At the r2SCAN+rVV10 level, HfCl4 adsorbed on a full inhibitor layer of acetic acid (bound by AcOH + NH2* → C2H3O2* + NH3; 4.3 per nm²) on amorphous Si3N4 with 4.3 NH2 and 4.3 NH per nm² (1.16 nm² cell) (remark: not checked against measurements; one patch of a glass that a learned potential made; the slab has a lower form) shows a molecular adsorption energy (negative if bound) of -1.80 eV. According to rev-vdW-DF2//r2SCAN+rVV10, tetrakis(dimethylamido)zirconium adsorbed on a full inhibitor layer of bis(dimethylamino)dimethylsilane (bound by SiMe2(NMe2)2 → SiC4H12N* + C2H6N*; 1.1 per nm²), less one molecule per cell, on bare TiN(100) surface (1.78 nm² supercell) (remark: not checked against measurements; its electronic state is in doubt) has a molecular adsorption energy (negative if bound) of -2.71 eV. According to optB88-vdW//r2SCAN+rVV10, (cyclopentadienyl)trimethoxohafnium adsorbed on a full inhibitor layer of acetic acid (bound by AcOH → C2H3O2* + ½ H2; 7.6 per nm²) on Ru(0001) (clean surface) (1.57 nm² supercell) (remark: not checked against measurements) has a molecular adsorption energy (negative if bound) of -0.69 eV. According to optB88-vdW//r2SCAN+rVV10, bis(cyclopentadienyl)dimethylhafnium adsorbed on a full inhibitor layer of trimethoxy(propyl)silane (bound by Si(nPr)(OMe)3 + H* → SiC5H13O2* + CH4O; 2.8 per nm²) on non-crystalline SiO2 with 4.1 surface OH groups per square nanometer (1.45 nm² supercell) (remark: not checked against measurements; one patch of a glass that a learned potential made; the slab has a lower form) has a molecular adsorption energy (negative if bound) of -0.83 eV. At the r2SCAN+rVV10 level, 3-hexyne adsorbed on non-crystalline HfO2 with 6.7 surface OH groups per square nanometer (1.19 nm² supercell) (remark: not checked against measurements; one patch of a glass that a learned potential made) shows a molecular adsorption energy (negative if bound) of -0.95 eV. At the rev-vdW-DF2//r2SCAN+rVV10 level, tetrakis(dimethylamido)hafnium adsorbed on a full inhibitor layer of pivalic acid (bound by tBuCOOH → C5H9O2* + ½ H2; 3.4 per nm²), less one molecule per cell, on Cu(111) (clean surface) (1.48 nm² supercell) (remark: not checked against measurements; the inhibitors move aside, over an unknown barrier) shows a molecular adsorption energy (negative if bound) of -0.92 eV. According to rev-vdW-DF2//r2SCAN+rVV10, MoO2Cl2 adsorbed on a full inhibitor layer of bis(dimethylamino)dimethylsilane (bound by SiMe2(NMe2)2 → SiC4H12N* + C2H6N*; 1.3 per nm²), less one molecule per cell, on bare W(110) (1.48 nm² cell) (remark: not checked against measurements) has a molecular adsorption energy (negative if bound) of -4.00 eV. According to rev-vdW-DF2//r2SCAN+rVV10, MoO2Cl2 adsorbed on a full inhibitor layer of trichloro(propyl)silane (bound by Si(nPr)Cl3 + H* → SiC3H7Cl2* + HCl; 2.7 per nm²), less one molecule per cell, on amorphous Al2O3 with 7.2 OH per nm² (1.11 nm² cell) (remark: not checked against measurements; one patch of a glass that a learned potential made; the slab has a lower form) has a molecular adsorption energy (negative if bound) of -0.92 eV. According to r2SCAN+rVV10, bis(cyclopentadienyl)dimethylhafnium adsorbed on amorphous MoO3 with 4.1 OH per nm² (a model of molybdenum's native oxide) (1.46 nm² cell) (remark: not checked against measurements; one patch of a glass that a learned potential made) has a molecular adsorption energy (negative if bound) of -0.91 eV. At the rev-vdW-DF2//r2SCAN+rVV10 level, MoO2Cl2 adsorbed on a full inhibitor layer of trimethoxy(propyl)silane (bound by Si(nPr)(OMe)3 + H* → SiC5H13O2* + CH4O; 2.3 per nm²) on hydroxylated monoclinic ZrO2(-111) facet bearing 4.5 bridging OH groups per square nanometer (1.33 nm² supercell) (remark: not checked against measurements; includes a rearrangement of the surface) shows a molecular adsorption energy (negative if bound) of -0.19 eV.